1. MgPd2Zn in P4/mmm: DFT-r2SCAN stiffness matrix element C33 151.1 GPa, stiffness matrix element C44 75.62 GPa, polycrystalline Poisson's ratio ν (Hill average) 0.319, polycrystalline longitudinal sound velocity 4.844 km/s, aggregate shear-wave velocity V_S 2.498 km/s, Debye temperature from elastic constants 340.4 K
2. HfZr2TiN4 in P3m1: DFT-PBEsol stiffness matrix element C33 567.5 GPa, stiffness matrix element C44 113.2 GPa, polycrystalline Poisson's ratio ν (Hill average) 0.259, polycrystalline longitudinal sound velocity 7.409 km/s, aggregate shear-wave velocity V_S 4.227 km/s, Debye temperature from elastic constants 627.0 K
3. RbAgF2 in R-3m: DFT-PBEsol stiffness matrix element C33 59.22 GPa, stiffness matrix element C44 2.19 GPa, polycrystalline Poisson's ratio ν (Hill average) 0.411, polycrystalline longitudinal sound velocity 2.395 km/s, aggregate shear-wave velocity V_S 0.929 km/s, Debye temperature from elastic constants 107.5 K
4. HfNbAg in P4/nmm: GAM stiffness matrix element C33 146.2 GPa, stiffness matrix element C44 80.05 GPa, polycrystalline Poisson's ratio ν (Hill average) 0.295, polycrystalline longitudinal sound velocity 4.246 km/s, aggregate shear-wave velocity V_S 2.288 km/s, Debye temperature from elastic constants 282.3 K
5. Ni2AgIn2 in P-3m1: DFT-PBEsol stiffness matrix element C33 216.4 GPa, stiffness matrix element C44 33.49 GPa, polycrystalline Poisson's ratio ν (Hill average) 0.354, polycrystalline longitudinal sound velocity 4.257 km/s, aggregate shear-wave velocity V_S 2.022 km/s, Debye temperature from elastic constants 265.0 K
6. Ca2LaN2 in R-3m: DFT-PBEsol stiffness matrix element C33 70.25 GPa, stiffness matrix element C44 2.62 GPa, polycrystalline Poisson's ratio ν (Hill average) 0.342
7. Cr8N in P42/mnm: DFT-PBEsol stiffness matrix element C33 492.1 GPa, stiffness matrix element C44 112.4 GPa, polycrystalline Poisson's ratio ν (Hill average) 0.313, polycrystalline longitudinal sound velocity 7.722 km/s, aggregate shear-wave velocity V_S 4.026 km/s, Debye temperature from elastic constants 609.6 K
8. CsF2 in I4/mmm: DFT-PBEsol stiffness matrix element C33 129.3 GPa, stiffness matrix element C44 9.84 GPa, polycrystalline Poisson's ratio ν (Hill average) 0.241, polycrystalline longitudinal sound velocity 3.034 km/s, aggregate shear-wave velocity V_S 1.773 km/s, Debye temperature from elastic constants 214.1 K
9. Mo3Ge2Si4 in I4/mmm: SG4 stiffness matrix element C33 479.5 GPa, stiffness matrix element C44 193.5 GPa, polycrystalline Poisson's ratio ν (Hill average) 0.168
10. Ti4C3Ge MAX phase: DFT-PBEsol stiffness matrix element C33 371.0 GPa, stiffness matrix element C44 159.7 GPa, polycrystalline Poisson's ratio ν (Hill average) 0.198
11. V2Ir3Al in P4/mmm: DFT-PBEsol stiffness matrix element C33 391.0 GPa, stiffness matrix element C44 170.6 GPa, polycrystalline Poisson's ratio ν (Hill average) 0.279, polycrystalline longitudinal sound velocity 5.705 km/s, aggregate shear-wave velocity V_S 3.158 km/s, Debye temperature from elastic constants 440.4 K
12. BaCu2P2 in I4/mmm: DFT-PBEsol stiffness matrix element C33 80.56 GPa, stiffness matrix element C44 53.62 GPa, polycrystalline Poisson's ratio ν (Hill average) 0.273, polycrystalline longitudinal sound velocity 4.680 km/s, aggregate shear-wave velocity V_S 2.617 km/s, Debye temperature from elastic constants 328.6 K
13. MgCuAgTiS4 in I-4: DFT-PBEsol stiffness matrix element C33 87.15 GPa, stiffness matrix element C44 19.46 GPa, maximum phonon frequency at Γ (simulation cell) 414.6 1/cm, enthalpy of mixing ΔH_mix from the I-4 end members MgAg2TiS4 and MgCu2TiS4 -1.920 meV atom⁻¹, polycrystalline Poisson's ratio ν (Hill average) 0.402, polycrystalline longitudinal sound velocity 4.997 km/s
14. HfZr2Ag in P4/mmm: DFT-PBEsol stiffness matrix element C33 148.9 GPa, stiffness matrix element C44 74.70 GPa, polycrystalline Poisson's ratio ν (Hill average) 0.312, polycrystalline longitudinal sound velocity 4.333 km/s, aggregate shear-wave velocity V_S 2.267 km/s, Debye temperature from elastic constants 275.2 K
15. Zr6PdIn in I4/mmm: DFT-PBEsol stiffness matrix element C33 156.3 GPa, stiffness matrix element C44 64.23 GPa, polycrystalline Poisson's ratio ν (Hill average) 0.339, polycrystalline longitudinal sound velocity 4.632 km/s, aggregate shear-wave velocity V_S 2.288 km/s, Debye temperature from elastic constants 277.1 K
16. V4GaGe in P4/mmm: DFT-PBEsol stiffness matrix element C33 308.8 GPa, stiffness matrix element C44 109.8 GPa, polycrystalline Poisson's ratio ν (Hill average) 0.289, polycrystalline longitudinal sound velocity 6.507 km/s, aggregate shear-wave velocity V_S 3.547 km/s, Debye temperature from elastic constants 496.6 K
17. Na3BrI2 in I4/mmm: DFT-PBEsol stiffness matrix element C33 37.88 GPa, stiffness matrix element C44 7.52 GPa, polycrystalline Poisson's ratio ν (Hill average) 0.268, polycrystalline longitudinal sound velocity 2.933 km/s, aggregate shear-wave velocity V_S 1.651 km/s, Debye temperature from elastic constants 174.6 K
18. Ta8Mo in I4/mmm: DFT-PBEsol stiffness matrix element C33 324.1 GPa, stiffness matrix element C44 72.53 GPa, polycrystalline Poisson's ratio ν (Hill average) 0.344, polycrystalline longitudinal sound velocity 4.385 km/s, aggregate shear-wave velocity V_S 2.136 km/s, Debye temperature from elastic constants 276.0 K
19. Mg5Zr4 in I4/mmm: DFT-r2SCAN stiffness matrix element C33 78.89 GPa, stiffness matrix element C44 60.56 GPa, polycrystalline Poisson's ratio ν (Hill average) 0.260, polycrystalline longitudinal sound velocity 5.228 km/s, aggregate shear-wave velocity V_S 2.978 km/s, Debye temperature from elastic constants 347.7 K
20. TiCrP in P-62m: DFT-PBEsol stiffness matrix element C33 332.7 GPa, stiffness matrix element C44 160.3 GPa, polycrystalline Poisson's ratio ν (Hill average) 0.247, polycrystalline longitudinal sound velocity 8.300 km/s, aggregate shear-wave velocity V_S 4.808 km/s, Debye temperature from elastic constants 686.5 K
21. MgTiPdIn in P4mm: DFT-PBEsol stiffness matrix element C33 103.9 GPa, stiffness matrix element C44 50.44 GPa, polycrystalline Poisson's ratio ν (Hill average) 0.312
22. W3Cr2 in P4/mmm: DFT-PBEsol stiffness matrix element C33 518.7 GPa, stiffness matrix element C44 113.7 GPa, polycrystalline Poisson's ratio ν (Hill average) 0.309, polycrystalline longitudinal sound velocity 5.550 km/s, aggregate shear-wave velocity V_S 2.919 km/s, Debye temperature from elastic constants 403.9 K
23. BeZnGe2As4 in I-4: DFT-r2SCAN stiffness matrix element C33 124.9 GPa, stiffness matrix element C44 63.68 GPa, polycrystalline Poisson's ratio ν (Hill average) 0.223, polycrystalline longitudinal sound velocity 5.281 km/s, aggregate shear-wave velocity V_S 3.155 km/s, Debye temperature from elastic constants 376.1 K
24. Sn4GeTe5 in I4: DFT-PBEsol stiffness matrix element C33 112.3 GPa, stiffness matrix element C44 12.00 GPa, polycrystalline Poisson's ratio ν (Hill average) 0.240, polycrystalline longitudinal sound velocity 3.504 km/s, aggregate shear-wave velocity V_S 2.048 km/s, Debye temperature from elastic constants 217.2 K [measured: Sn0.8Ge0.2Te (alloy, NaCl type, Fm-3m): Debye temperature 130 K (powder, effective value for Sn atoms, cubic phase, p-type, Mössbauer recoilless fraction)]